| crystal | space group | theory | bulk modulus [GPa] |
|---|---|---|---|
| MgIr2O6 | P321 | r2SCAN | 229 |
| ThYAsO<sub>2</sub> | C2/m, no. 12 | r2SCAN+rVV10 | 129 |